Simulation summary

When Y8Ge5S in I-4 is calculated with r2SCAN+SOC, the average DOS within approximately ±0.4 eV of the Fermi level is 0.662 states/eV per atom.
We ran DFT (LDA) on TaFe4In in F-43m and found that its average DOS within approximately ±0.4 eV of the Fermi level is 0.905 states/eV per atom, its spin polarization around the Fermi energy is -7.39 % and its maximum local spin moment is 1.778 μ_B.
When Mo3Co in Pm-3n is calculated with DFT-r2SCAN, the average DOS within approximately ±0.4 eV of the Fermi level is 0.893 states/eV per atom, the spin polarization around the Fermi energy is -17.39 %, the shear modulus (VRH average) is 112.0 GPa, the VRH Young's modulus is 292.9 GPa, the elastic tensor component C11 is 470.9 GPa and the elastic tensor component C12 is 145.0 GPa.
When a neutral germanium antisite on the bismuth site in Ge2BiGaTe5 in R3m (supercell size: 36 atoms) is calculated with rVV10 (remark: doubtful), the average DOS within approximately ±0.4 eV of the Fermi level is 0.415 states/eV per atom.
When Mg3Y2Cu2 in Cmmm is calculated with r2SCAN+rVV10, the average DOS within approximately ±0.4 eV of the Fermi level is 0.619 states/eV per atom.
We ran AM05 on a neutral native zinc interstitial in Sr2Zn3Al4Si in P-4m2 (supercell size: 30 atoms) and found that its average DOS within approximately ±0.4 eV of the Fermi level is 0.317 states/eV per atom.
We ran r2SCAN+D3(BJ) on Ti3AlC in Pm-3m and found that its average DOS within approximately ±0.4 eV of the Fermi level is 0.630 states/eV per atom.
When a substitutional zinc impurity at the gallium site in ZrNbGa in I4/mmm (1-in-10 replacement) is calculated with DFT-PBEsol, the average DOS within approximately ±0.4 eV of the Fermi level is 0.797 states/eV per atom.